BEEF-vdW, on RPBE's structures run on MnFeB2 (Amm2), (111) surface finished: E_ads(H) from BEEF-vdW = -0.21 eV, adsorption energy ΔE_ads of CO calculated with the BEEF-vdW functional = -1.31 eV, hydrogen adsorption energy minus CO adsorption energy calculated with the BEEF-vdW functional = 1.09 eV
BEEF-vdW, on RPBE's structures run on HfTaRe2 (110) (Fm-3m, No. 225) finished: E_ads(H) from BEEF-vdW = -0.94 eV
BEEF-vdW, on RPBE's structures run on HfTiN2 (110) (P4/mmm, No. 123) finished: E_ads(H) from BEEF-vdW = -0.26 eV
BEEF-vdW, on RPBE's structures run on Au6CdIn (001) (Amm2, No. 38) finished: E_ads(H) from BEEF-vdW = 0.53 eV, E_ads(O) from BEEF-vdW = 1.88 eV, BEEF-vdW adsorption energy difference (H minus O) = -1.35 eV
BEEF-vdW, on RPBE's structures run on rock-salt zirconium carbide (100) finished: E_ads(H) from BEEF-vdW = -0.47 eV
BEEF-vdW, on RPBE's structures run on YHf2N3 (10-12) (P-3m1, No. 164), slab: large finished: E_ads(H) from BEEF-vdW = -0.43 eV, E_ads(N) from BEEF-vdW = 0.60 eV, BEEF-vdW adsorption energy difference (H minus N) = -1.037 eV
BEEF-vdW, on RPBE's structures run on fcc iron (111) (Fm-3m, No. 225) finished: E_ads(H) from BEEF-vdW = -0.52 eV, E_ads(Cl) from BEEF-vdW = -1.65 eV, BEEF-vdW adsorption energy difference (H minus Cl) = 1.13 eV
BEEF-vdW, on RPBE's structures run on TiNb5C5 (010) (C2/m, No. 12) finished: E_ads(H) from BEEF-vdW = -0.64 eV, adsorption energy ΔE_ads of OH calculated with the BEEF-vdW functional = -1.10 eV, hydrogen adsorption energy minus OH adsorption energy calculated with the BEEF-vdW functional = 0.47 eV
BEEF-vdW, on RPBE's structures run on A15 Zr3Hg (211) finished: E_ads(H) from BEEF-vdW = -1.00 eV
BEEF-vdW, on RPBE's structures run on B20 rhodium silicide (201) (P213, No. 198), slab: large finished: E_ads(H) from BEEF-vdW = -0.20 eV
BEEF-vdW, on RPBE's structures run on ZrPd5Si (001) (P4/mmm, No. 123) finished: E_ads(H) from BEEF-vdW = -0.32 eV, adsorption energy ΔE_ads of CO calculated with the BEEF-vdW functional = -0.60 eV, hydrogen adsorption energy minus CO adsorption energy calculated with the BEEF-vdW functional = 0.28 eV
BEEF-vdW, on RPBE's structures run on NiPdSi2 (011) (P21/m, No. 11), slab: large finished: E_ads(H) from BEEF-vdW = -0.56 eV, E_ads(S) from BEEF-vdW = -1.039 eV, BEEF-vdW adsorption energy difference (H minus S) = 0.48 eV
BEEF-vdW, on RPBE's structures run on Ca2DyPd3 (010) (Cmmm, No. 65) finished: E_ads(H) from BEEF-vdW = -0.30 eV, E_ads(S) from BEEF-vdW = -2.37 eV, BEEF-vdW adsorption energy difference (H minus S) = 2.07 eV
BEEF-vdW, on RPBE's structures run on CoPd2Te2 (010) (Ibam, No. 72) finished: E_ads(H) from BEEF-vdW = 0.49 eV, E_ads(S) from BEEF-vdW = 0.78 eV, BEEF-vdW adsorption energy difference (H minus S) = -0.29 eV
BEEF-vdW, on RPBE's structures run on ditungsten boride (W2B) (I4/mcm, No. 140), (001) slab finished: E_ads(H) from BEEF-vdW = -0.71 eV
BEEF-vdW, on RPBE's structures run on Zr6AuIn (Pm-3), (211) surface finished: E_ads(H) from BEEF-vdW = -1.00 eV
BEEF-vdW, on RPBE's structures run on Pd6Au5As (P4mm), (113) surface, slab: large finished: E_ads(H) from BEEF-vdW = -0.32 eV, adsorption energy ΔE_ads of OOH calculated with the BEEF-vdW functional = 3.61 eV, hydrogen adsorption energy minus OOH adsorption energy calculated with the BEEF-vdW functional = -3.93 eV
BEEF-vdW, on RPBE's structures run on Hf2Bi (001) (C2/m, No. 12) finished: E_ads(H) from BEEF-vdW = -0.75 eV, E_ads(Cl) from BEEF-vdW = -1.93 eV, BEEF-vdW adsorption energy difference (H minus Cl) = 1.18 eV
BEEF-vdW, on RPBE's structures run on Y2CuGeBi (11-28) (P63/mmc, No. 194) finished: E_ads(H) from BEEF-vdW = -0.70 eV, adsorption energy ΔE_ads of CH3 calculated with the BEEF-vdW functional = 0.06 eV, hydrogen adsorption energy minus CH3 adsorption energy calculated with the BEEF-vdW functional = -0.76 eV
BEEF-vdW, on RPBE's structures run on BaPd4Bi12 (310) (Im-3, No. 204), slab: large finished: E_ads(H) from BEEF-vdW = 0.30 eV
BEEF-vdW, on RPBE's structures run on Mn3Ni5 (Cmmm), (221) surface finished: E_ads(H) from BEEF-vdW = -0.45 eV
BEEF-vdW, on RPBE's structures run on MgZnSn (110) (F-43m, No. 216) (remark: relaxed again to a volume 8% larger than its try's) finished: E_ads(H) from BEEF-vdW = 0.02 eV, adsorption energy ΔE_ads of CO calculated with the BEEF-vdW functional = -0.34 eV, hydrogen adsorption energy minus CO adsorption energy calculated with the BEEF-vdW functional = 0.35 eV
BEEF-vdW, on RPBE's structures run on Hf4TaN4 (I4/m), (001) surface finished: E_ads(H) from BEEF-vdW = -0.39 eV
BEEF-vdW, on RPBE's structures run on Mo6Ni7 (0001) (R-3m, No. 166) finished: E_ads(H) from BEEF-vdW = -0.65 eV, E_ads(Cl) from BEEF-vdW = -2.00 eV, BEEF-vdW adsorption energy difference (H minus Cl) = 1.36 eV